With DFT-r2SCAN, we obtain for monoclinic Hf2IrGe2 [C2/m] a mean Bader charge (Hf) of 1.61 e, a mean Bader charge (Ir) of -1.73 e and a mean Bader charge (Ge) of -0.75 e.

Calculations on cubic Cu5Sn [F-43m] with DFT-r2SCAN yield a mean Bader charge (Cu) of -0.08 e and a mean Bader charge (Sn) of 0.39 e.

Calculations on Ta2PdPt6 [C2/m] with DFT-r2SCAN yield a mean Bader charge (Ta) of 1.77 e, a mean Bader charge (Pd) of -0.26 e and a mean Bader charge (Pt) of -0.55 e.

Calculations on triclinic RaFe2(PO4)2 [P-1] with r2SCAN+U yield a mean Bader charge (Ra) of 1.74 e, a mean Bader charge (Fe) of 1.51 e, a mean Bader charge (P) of 3.85 e and a mean Bader charge (O) of -1.56 e.

Calculations on monoclinic Sn3As4 [C2/m] with r2SCAN+rVV10 yield a mean Bader charge (Sn) of 0.74 e and a mean Bader charge (As) of -0.55 e.

Calculations on orthorhombic BiAl2SbO8 [Cmmm] with DFT-r2SCAN yield a mean Bader charge (Bi) of 2.68 e, a mean Bader charge (Al) of 2.60 e, a mean Bader charge (Sb) of 3.12 e and a mean Bader charge (O) of -1.37 e.

With DFT-r2SCAN, we obtain for hexagonal UGa2 [P6/mmm] a mean Bader charge (U) of 1.37 e and a mean Bader charge (Ga) of -0.69 e.

Calculations on tetragonal ScNiC [P42/mmc] with DFT-r2SCAN yield a mean Bader charge (Sc) of 1.73 e, a mean Bader charge (Ni) of -0.08 e and a mean Bader charge (C) of -1.65 e.